When Na2SCl4IBr [I4] is calculated with DFT-PBEsol (remark: without LO-TO splitting), the maximum zone-center phonon frequency (no LO-TO splitting) is 274 cm-1.
When rhombohedral Bi₃GaAl₂Rb₃H₃ [No. 146] (+3% axial strain along [11̄00] at fixed cross-section) is calculated with DFT-r2SCAN, the calculated min. direct gap is 0.417 eV.
When LuMo5 [P4/mmm] (-1% uniaxial strain along [100]) is calculated with WC, the electronic DOS in a window of about ±0.2 eV centered on the Fermi energy is 0.763 states/eV per atom.
We ran r2SCAN+SOC on tetragonal Re₃Ti₅ [No. 123] and found that its average volume per atom is 15.7 Å3/atom.
When tetragonal HgNiPt₄ [No. 123] is calculated with optB88-vdW (remark: doubtful), the magnetization M is 0.23 μB per atom.
We ran DFT-PBEsol on BiSAt [P21/m] and found that its formation energy from the elements is -0.45 eV/atom.
When orthorhombic Ga₆InAs₅Sb₂ [No. 44] ((001)-plane biaxial strain: +2%) is calculated with DFT-r2SCAN (remark: without LO-TO splitting), the maximum zone-center phonon frequency (no LO-TO splitting) is 256 cm-1.
When Y2GaC [R-3m] is calculated with DFT (LDA), the electronic DOS in a window of about ±0.2 eV centered on the Fermi energy is 0.885 states/eV per atom and the average Fermi velocity is 3.243 10⁵ m/s.